DFT results

Compound  Space group  Case  Functional  Remark  Result  experiment
4H-SiC  -  B incorporated on the C sublattice (site 2 of 2), sublattice concentration 1/16  PBEsol  -  calculated max. energy gap near E<sub>F</sub> 1.426 eV; calculated HOMO-LUMO energy gap ΔE<sub>HL</sub> 0.000 eV  undoped SiC (4H, P63mc): band gap = 3.1 eV (298 K)
ScNi2  Fd-3m  neutral Sc-on-Ni antisite, 24-atom cell, Ni-rich  r²SCAN  -  defect formation energy 2.94 eV  -
CuAlO2  Pna21  (100) surface, 13.0 Å film  PBEsol  -  mean nearest-neighbour distance 1.781 Å; slab thickness between the outermost nuclei 12.15 Å; shortest nearest-neighbor distance 1.715 Å  -
Cd3SeTe2  P3m1  (11-20) surface, 6.7 Å film  PET-OMAD-S (machine-learned potential)  -  surface energy per unit area 0.28 J/m^2  -
Al2 As1 P1  R3m, rhombohedral  Sn incorporated on the Al sublattice (next to 3 As and 1 P), sublattice concentration 1/14  SCAN  doubtful: it includes the strain energy of another functional's geometry  substitutional energy 2.39 eV  -
Hf1 Se3 Sn2 Te3  -  atomically thin sheet  PBEsol  -  density of states within about 0.4 eV of the Fermi energy 0.282 states/eV per atom; mixing energy relative to isostructural HfSn<sub>2</sub>Se<sub>6</sub> and HfSn<sub>2</sub>Te<sub>6</sub> sheets -3.631 meV/atom  -
Nb1 Ni1 Si1  F-43m, cubic  neutral Nb-on-Ni antisite defect, 24-site supercell  PW91  doubtful  density of states within about 0.4 eV of the Fermi energy 0.549 states/eV per atom  -
Co1 Fe3 Ti4  Im-3m, cubic  -  PBE  -  magnetization M 0.11 μB per atom  -